Calculated properties

detachment of the hexafluoroacetylacetonato ligand from Ir(hfac)(CO) to form Ir(CO) on Ir(111) (reactant and both products adsorbed), hfac: hexafluoroacetylacetonate; optB88-vdW//rev-vdW-DF2 (remark: the same calculation in rev-vdW-DF2 missed its lab check; DFT didn't follow the whole path); forward barrier Ea,fwd, referenced to the adsorbed reactant 0.74 eV
the reaction SiClCH2CHCH2* → CH2CHCH2* + SiCl* on Co/Si-terminated CoSi(100); RPBE//rev-vdW-DF2; forward barrier Ea,fwd, referenced to the adsorbed reactant 0.99 eV
PH3* → PH2* + H* on Rh(111); r2SCAN+rVV10//rev-vdW-DF2 (remark: the same calculation in rev-vdW-DF2 missed its lab check; the saddle is mainly another motion than the bond's breaking; the slab's lower magnetic state isn't used); forward barrier Ea,fwd, referenced to the adsorbed reactant 0.08 eV; transition-state energy referenced to the vapor-phase reactant -1.88 eV
dissociation of adsorbed CO2 into adsorbed CO and O on O-precovered Ru(0001) (5.9 O atoms per nm²), 1.02 nm² of surface per periodic cell; RPBE//rev-vdW-DF2 (remark: the barrier may be too high, as the path starts above the reactants' lowest state; the reactant is unbound in this method, so this means little); forward barrier Ea,fwd, referenced to the adsorbed reactant 1.18 eV
the reaction MoOBr3* → MoBr3* + O* on Mo(321); r2SCAN+rVV10//rev-vdW-DF2 (remark: the same calculation in rev-vdW-DF2 missed its lab check; further bonds break past the saddle; the top lies below the separated reactants or products); forward barrier Ea,fwd, referenced to the adsorbed reactant 0.28 eV
reaction iPr-amd* → CH3CH(CH3)NC(CH3)NC(CH3)CH3* + H* on Cu(111), iPr-amd: N,N'-diisopropylacetamidinate; r2SCAN+rVV10//rev-vdW-DF2 (remark: the same calculation in rev-vdW-DF2 missed its lab check); forward barrier Ea,fwd, referenced to the adsorbed reactant 1.08 eV
TaNBr4(ads) → TaNBr3(ads) + Br(ads) on ε-TaN(10-11) (N termination); RPBE//rev-vdW-DF2; forward barrier Ea,fwd, referenced to the adsorbed reactant 0.20 eV
SiF2CH3* dissociation to SiFCH3* + F* on Ni-terminated δ-Ni2Si(100) (cell axes ordered b < a < c); RPBE//rev-vdW-DF2; forward barrier Ea,fwd, referenced to the adsorbed reactant 0.92 eV
the reaction SiHCl* → SiH* + Cl* on Si-terminated C49-TiSi2(021) (axes a < c < b); optB88-vdW//rev-vdW-DF2 (remark: the same calculation in rev-vdW-DF2 missed its lab check); forward barrier Ea,fwd, referenced to the adsorbed reactant 0.28 eV
CH4* → CH3* + H* on Co(0001); rev-vdW-DF2 (remark: this method missed its lab check); forward barrier Ea,fwd, referenced to the adsorbed reactant 0.88 eV; transition-state energy referenced to the vapor-phase reactant 0.76 eV
transfer of the acetylacetonate ligand from adsorbed Al(acac)Cl to the Al/Co-terminated CoAl(110) surface to give adsorbed AlCl, acac: acetylacetonate; optB88-vdW//rev-vdW-DF2 (remark: the same calculation in rev-vdW-DF2 missed its lab check; the program warned about an electronic state; DFT didn't follow the whole path); forward barrier Ea,fwd, referenced to the adsorbed reactant 0.84 eV
C2(ads) → 2 C(ads) on TaSi2(10-12) (Si termination); optB88-vdW//rev-vdW-DF2 (remark: the same calculation in rev-vdW-DF2 missed its lab check; the saddle has no imaginary mode on a rigid slab); forward barrier Ea,fwd, referenced to the adsorbed reactant 1.20 eV
AlH2Cl(ads) → AlHCl(ads) + H(ads) on Al-terminated θ-phase CuAl2(001); r2SCAN+rVV10//rev-vdW-DF2 (remark: the same calculation in rev-vdW-DF2 missed its lab check); forward barrier Ea,fwd, referenced to the adsorbed reactant 0.60 eV; transition-state energy referenced to the vapor-phase reactant -1.48 eV
decomposition of adsorbed NH to H and N adatoms on the Si-terminated (10-11) face of hexagonal-phase MoSi2; optB88-vdW//rev-vdW-DF2 (remark: the same calculation in rev-vdW-DF2 missed its lab check); forward barrier Ea,fwd, referenced to the adsorbed reactant 1.42 eV
reaction cyclo[CH(SiH2)CHCHCHCH]* → (Cp)* + SiH2* on Si-terminated ZrSi2(021) (axes c < a < b); rev-vdW-DF2 (remark: this method missed its lab check); forward barrier Ea,fwd, referenced to the adsorbed reactant 0.72 eV
reaction TiCpCl* → Ti(Cp)* + Cl* on Al-terminated Al3Ti(110); RPBE//rev-vdW-DF2; forward barrier Ea,fwd, referenced to the adsorbed reactant 0.28 eV
dissociation of adsorbed BN into adsorbed B and N on Al/Ir-terminated IrAl(110); r2SCAN+rVV10//rev-vdW-DF2 (remark: the same calculation in rev-vdW-DF2 missed its lab check); forward barrier Ea,fwd, referenced to the adsorbed reactant 1.76 eV
cleavage of hydrogen from surface-bound C2H4, with CH2CH and H both staying adsorbed, on NiSi2(111) terminated by silicon; rev-vdW-DF2 (remark: this method missed its lab check); forward barrier Ea,fwd, referenced to the adsorbed reactant 1.38 eV; transition-state energy referenced to the vapor-phase reactant 0.25 eV
cleavage of hydrogen from surface-bound CH2CNCH2, with CH2CNCH and H both staying adsorbed, on RuAl(100) terminated by aluminum; optB88-vdW//rev-vdW-DF2 (remark: the same calculation in rev-vdW-DF2 missed its lab check; the barrier may be too low, as DFT didn't follow the whole path); forward barrier Ea,fwd, referenced to the adsorbed reactant 1.86 eV
the reaction SiF3CH3* → SiF2CH3* + F* on Ni/Si-terminated NiSi(111); r2SCAN+rVV10//rev-vdW-DF2 (remark: the same calculation in rev-vdW-DF2 missed its lab check); forward barrier Ea,fwd, referenced to the adsorbed reactant 0.78 eV; transition-state energy referenced to the vapor-phase reactant 0.43 eV
Al–Cl bond cleavage in Al(acac)Cl* giving Al(acac)* + Cl* on RhAl(110) with Al/Rh termination, acac: acetylacetonate; rev-vdW-DF2 (remark: this method missed its lab check); forward barrier Ea,fwd, referenced to the adsorbed reactant 0.49 eV
the reaction C2H6* → 2 CH3* on Al-terminated γ-TiAl(110); rev-vdW-DF2 (remark: this method missed its lab check); forward barrier Ea,fwd, referenced to the adsorbed reactant 2.82 eV; transition-state energy referenced to the vapor-phase reactant 2.63 eV
decomposition of adsorbed SiCl3OC(CH3)(CHC(CH3)(O)) to adsorbed SiCl2OC(CH3)(CHC(CH3)(O)) and an adsorbed chlorine atom on the silicon-terminated (011) surface of RhSi in the MnP structure (indexed with b < a < c); r2SCAN+rVV10//rev-vdW-DF2 (remark: the same calculation in rev-vdW-DF2 missed its lab check; a lower, chelated state may have been missed); forward barrier Ea,fwd, referenced to the adsorbed reactant 0.94 eV
the reaction CH3O* → HCHO* + H* on Co/Si-terminated CoSi2(110); optB88-vdW//rev-vdW-DF2 (remark: the same calculation in rev-vdW-DF2 missed its lab check; the barrier may be too low, as DFT didn't follow the whole path); forward barrier Ea,fwd, referenced to the adsorbed reactant 1.38 eV
SiClF2_ad → SiClF_ad + F_ad on PtSi (011) (Si-terminated, axes b < a < c); optB88-vdW//rev-vdW-DF2 (remark: the same calculation in rev-vdW-DF2 missed its lab check); forward barrier Ea,fwd, referenced to the adsorbed reactant 0.65 eV
scission of surface-bound Ti(HF)NF3 into surface-bound TiNF3 and HF on the N/Ti termination of TiN(100); RPBE//rev-vdW-DF2 (remark: freeing the products takes more than this barrier; a reactant or product has no intact minimum); forward barrier Ea,fwd, referenced to the adsorbed reactant 0.22 eV
SiH3F_ad → SiH3_ad + F_ad on IrSi (011) (Si-terminated, axes b < a < c); rev-vdW-DF2 (remark: this method missed its lab check; it probably has a faster way to split); forward barrier Ea,fwd, referenced to the adsorbed reactant 0.40 eV; transition-state energy referenced to the vapor-phase reactant 0.11 eV
cleavage of bromine from surface-bound SiBrCl2, with SiCl2 and Br both staying adsorbed, on Mo3Si(110) terminated by silicon; optB88-vdW//rev-vdW-DF2 (remark: the same calculation in rev-vdW-DF2 missed its lab check); forward barrier Ea,fwd, referenced to the adsorbed reactant 0.23 eV
C2H4 fragmentation from the adsorbed state to give 2 CH2* on Si-terminated, (210)-oriented TiSi (cell edges b < c < a); rev-vdW-DF2 (remark: this method missed its lab check); forward barrier Ea,fwd, referenced to the adsorbed reactant 1.08 eV; transition-state energy referenced to the vapor-phase reactant 0.31 eV
the reaction CNH* → NH* + C* on Ru/Si-terminated CsCl-type RuSi(110); optB88-vdW//rev-vdW-DF2 (remark: the same calculation in rev-vdW-DF2 missed its lab check); forward barrier Ea,fwd, referenced to the adsorbed reactant 1.92 eV
the reaction Al(CH3)2Br* → Al(CH3)2* + Br* on Al-terminated Al3Ta(110); RPBE//rev-vdW-DF2; forward barrier Ea,fwd, referenced to the adsorbed reactant 0.36 eV; transition-state energy referenced to the vapor-phase reactant -0.29 eV
Pt(CH2CHCH2)* → Pt(CH2CHCH)* + H* on Pt(111); r2SCAN+rVV10//rev-vdW-DF2 (remark: the same calculation in rev-vdW-DF2 missed its lab check; the barrier may be too low, as DFT didn't follow the whole path); forward barrier Ea,fwd, referenced to the adsorbed reactant 0.65 eV